Calculated properties

Crystal  Space group  System  Method  Remark  Result
bare a-InGaZnO$_4$  -  surface Zn atom (bonded to 3 O, and to Cl of the adsorbate; 1.7 Å below the adsorbate-free surface's top heavy atom) beside reacted Si2Cl6 (split into Cl5Si2 (on O and Zn) and Cl (on Ga)), surface concentration Γ = 0.86 nm⁻²  HSE06 ΔSCF on r2SCAN+rVV10 geometries  its lab check passed, but had no case like this; one small patch, and a learned potential made the glass; its calibration, in a metal, may not carry over; other products may be lower  Zn 2p3/2 core-electron binding energy (CEBE) from the adsorbate-free substrate's vacuum level on a scale anchored to one measured line 1027.81 eV
C-alloyed SrTiO$_3$ perovskite with 1 C on the Ti sublattice per 8 formula units  -  stress-free, space group P1, pseudocubic axes a ≤ b ≤ c, single domain at 0 K and fixed strain  r2SCAN+rVV10 with PBEsol's Born charges and ε∞  this method missed its lab check; the cell is polar, so this may be a frozen ferroelectric's response; omits the quantum motion that keeps real SrTiO3 non-polar  orientationally averaged static dielectric constant 102; ε$_a$(0) 90.6; ε$_b$(0) 114; static dielectric constant along c 101
reaction AlH(AsH$_3$)(g) + e⁻ → AlH(g) + AsH$_3$⁺(g) + 2e⁻  -  -  PBE0-D3(BJ)//ωB97X-D3(BJ)  not checked against measurements; the neutral has a lower form  thermodynamic threshold (T = 0 K) 9.98 eV
gas-phase dissociative ionization e⁻ + SiMe3(OiPr) → SiMe3 + OiPr⁺ (rearranged) + 2 e⁻  -  -  PBE0-D3(BJ)//ωB97X-D3(BJ)  not checked against measurements  thermodynamic threshold (T = 0 K) 10.47 eV
Ru(EtCp)2 adsorbed on TiN(111), with a full layer of NH in the places of the next N  -  associative (non-dissociative) adsorption at 0.68 nm⁻²  vdW-DF2  not checked against measurements; an idealized termination  adsorption energy (negative if bound) -0.83 eV
the reaction CH3C(C)CH* → CH3CC* + CH* on Si-terminated Mo3Si(110)  -  -  harmonic transition-state theory on optB88-vdW//rev-vdW-DF2  the same calculation in rev-vdW-DF2 missed its lab check on barriers  decadic logarithm of the forward rate coefficient in s⁻¹ at 200 °C -2.6; decadic logarithm of the forward rate coefficient in s⁻¹ at 300 °C 0.2; decadic logarithm of the forward rate coefficient in s⁻¹ at 400 °C 2.2; log10 of the reverse rate constant in s⁻¹ at 300 °C, per site at unit coverages 8.2
In3 Ir1  P4$_2$/mnm  structure optimized with r2SCAN  HSE06 + Boltzmann transport with a constant mean free path  the same calculation in r2SCAN missed its lab check; the mean Hall coefficient's sign depends on the scattering that is assumed  weak-field ordinary Hall coefficient at 295 K with the magnetic field along the a axis 15.0 ×10⁻¹⁰ m³/C; ordinary Hall coefficient R$_0$ in the low-field limit (T = 295 K, H ∥ c, negative for electrons) -20.4 ×10⁻¹⁰ m³/C; orientation-averaged normal Hall coefficient at 295 K (low field, negative for n-type conduction) 3.23 ×10⁻¹⁰ m³/C
Cu (111), bare  -  reaction [C2H5O]* + Hf(OtBu)4 → OtBu* + [C2H5O]Hf(OtBu)3 (Hf(OtBu)4 = tetrakis(tert-butoxo)hafnium) at a full inhibitor layer of ethanol (bound by EtOH → C2H5O* + ½ H2; 4.7 per nm²), supercell area of 1.48 nm²  r2SCAN+rVV10  not checked against measurements; a surface atom is drawn up, over an unknown barrier  overall reaction energy, separated reactants to separated products 1.55 eV